Simulation summary

Compound  Space group  Case  Functional  Total spin magnetic moment of the cell [Bohr magnetons]
tetragonal O3PbTi  No. 99  Ga on the Pb site (Ga_Pb), 12.5% Ga doping  PBEsol  1